Compound, Symmetry, System, Method, Result
hexagonal ordered Ta0.5Nb0.5N, P-6m2, -, PET-OMat-S (machine-learned potential), bulk modulus 332 GPa
Ta2NbSi6, C222, at 5 GPa, PBE, calculated band gap 0.00 eV